DFT results

Calculations on ordered MgSi0.5Ge0.5O3 in C2/m with PBE0-1/3 yield a computed band gap of 7.3 eV.